Simulation summary

crystal & symmetry & case & theory & remark & result \\
\hline
(111)-oriented β-MgPd$_{3}$ surface & - & slab thickness = 9.0 Å & DFT-PBEsol & - & DOS near E$_{F}$ (about ±0.2 eV) 0.919 states/eV per atom \\
Ni3Ge2 & P-6m2 & - & DFT-PBEsol & - & DOS near E$_{F}$ (about ±0.2 eV) 0.469 states/eV per atom; Hill shear modulus 63.38 GPa; polycrystalline Young's modulus (Hill) 170.2 GPa; C11 283.1 GPa; C12 166.8 GPa; C13 96.31 GPa \\
TaP4 & C2/c & (001) surface, 5.5 Å film & DFT-PBE & - & DOS near E$_{F}$ (about ±0.2 eV) 0.330 states/eV per atom \\
LaCoSi & P4/nmm & (100) surface, 8.0 Å film & optB86b-vdW & - & DOS near E$_{F}$ (about ±0.2 eV) 0.576 states/eV per atom \\
(11-20)-oriented PTaC$_{2}$ surface & R3m & slab thickness = 12.1 Å & r2SCAN+SOC & doubtful: the cells may differ in a second way, such as a distortion that only some of them made, so their differences needn't come from the stated change & DOS near E$_{F}$ (about ±0.2 eV) 0.417 states/eV per atom \\
Ti2CSi & P21/m & (100) surface, 4.7 Å film & DFT-PBE & - & DOS near E$_{F}$ (about ±0.2 eV) 0.538 states/eV per atom \\
(110)-oriented MnFeNi$_{2}$ surface & Pmmm & slab thickness = 6.3 Å & DFT-PBE & - & DOS near E$_{F}$ (about ±0.2 eV) 0.893 states/eV per atom; electron spin polarization in an energy window around E$_{F}$ -65.83 %; maximum site-projected spin moment 3.735 μB \\
BaSr$_{4}$ & R-3m & - & DFT-r2SCAN & - & DOS near E$_{F}$ (about ±0.2 eV) 1.312 states/eV per atom \\
MoGe & P213 & (001) surface, 10.0 Å film & DFT-PBE & - & DOS near E$_{F}$ (about ±0.2 eV) 0.703 states/eV per atom \\
(001)-oriented PbBi surface & Fm-3m & slab thickness = 9.6 Å & RPBE & doubtful & DOS near E$_{F}$ (about ±0.2 eV) 0.731 states/eV per atom \\
(100)-oriented CGeSi$_{4}$ surface & Imm2 & slab thickness = 7.2 Å & DFT (LDA) & - & DOS near E$_{F}$ (about ±0.2 eV) 0.266 states/eV per atom \\
(010)-oriented Si$_{5}$C$_{3}$ surface & Cm & slab thickness = 4.8 Å & DFT-PBEsol & - & DOS near E$_{F}$ (about ±0.2 eV) 0.125 states/eV per atom \\